DFT results

ScBiSb2Te6, 2D slab, +0.5% biaxial strain in its plane; DFT-HSE06 (remark: doubtful); CBM depth below vacuum 3.90 eV
Sn2Ge2SSe3 in Pm, +1.8% shear strain between [010] and [001]; mBJ; calculated band gap E_g 0.86 eV
Ti2Ni2GaP in R3m; DFT-PBE; bulk modulus 147 GPa
Sc2Ge2Se5 in P-3m1; rev-vdW-DF2; m_e* 0.24 m_0
In2Ga3Al3N8 in Pm, Pm order with 67% unlike pairs; LAK (remark: doubtful: it includes the strain energy of another functional's geometry); ΔE relative to the Pm ordered structure (60% unlike pairs) -0.897 meV per atom
TiYSc2O6 in R32; BLYP (remark: doubtful: it includes the strain energy of another functional's geometry); enthalpy of formation -3.40 eV/atom
MoP in P63/mmc; DFT (LDA); DOS near E_F (about ±0.2 eV) 0.429 states/eV per atom
defect chalcopyrite CdGa2Se4 in I-4, +0.75% biaxial strain in the (110) plane; PBE+D3; hole eff. mass (directional harmonic avg.) 0.335 m_0
MnFePt2Ni4 in C2/m, +2.25% uniaxial strain along [001]; MACE-MPA-0 (machine-learned potential); ΔE vs. the undeformed cell 4.758 meV per atom; uniaxial stress (tension positive) 5.136 GPa
Mg2AlTaO6 in Fm-3m; MACE-MPA-0 (machine-learned potential); lowest optical-branch frequency at the BZ center (negative for an imaginary mode) -300.1 cm^-1
WTaSi4 in Cmme; PET-OMAD-S (machine-learned potential); mean atomic volume 13.9 Å³ per atom
Al4PAs2Sb in Cm; DFT-PBE; calculated direct gap E_g,dir 1.022 eV